First-principles data

formula, space group, system, theory, remark, result
CaRu6P4, P-6m2, -, r2SCAN, -, cell length a 6.946 Å; lattice constant c 3.663 Å
CsLiMgS2, C2/m, "neutral Cs vacancy, 30-atom cell", vdW-DF2, -, cell spin magnetic moment 1.001 Bohr magnetons; largest local spin magnetic moment μ_spin 0.083 Bohr magnetons
TiMo2Al8, Cm, "W substituting for Mo (next to 12 Al), 1 in 10", PBEsol, -, density of states N(E) averaged over approximately EF ± 0.4 eV 0.449 states/eV per atom
(10-10) ScZrIn surface, P6_3/mmc, film thickness 4.3 Å, vdW-DF2, doubtful: it includes the strain energy of another functional's geometry, surface energy γ 1.09 J/m^2